First-principles data

formula; space group; theory; calculated direct gap E_g^dir [eV]; calculated band gap in the presence of spin-orbit coupling [eV]; calculated smallest direct gap including spin–orbit coupling (SOC) [eV]
trigonal B2 Hf1 Li2 O6; P-3, trigonal; HSE; 7.00; 6.97; 6.98